LDA run on ZnO, (10-10) face, 11.4-Å-thick slab (remark: doubtful: it includes the strain energy of another functional's geometry) finished: γ_surf = 1.05 J/m2